1. AlFe<sub>3</sub>O<sub>6</sub> [#33]: r2SCAN largest atomic moment 3.73 μB, magnetisation 0.00 T, lead of parallel spins over the best other order -310 meV per magnetic atom
2. TlBiOF2 [P4/nmm]: HSE06 theoretical least direct gap 3.85 eV
3. BrFe<sub>2</sub>O<sub>2</sub> [#71]: r2SCAN+rVV10 volume 15 Å³ per atom
4. Y2ScC4S [Immm]: r2SCAN net magnetic moment 0.0 μB per atom